Simulation summary

Crystal, Space group, Functional, Volume [Å³/atom]
BaSr3O8, Pmm2, TPSS, 18.7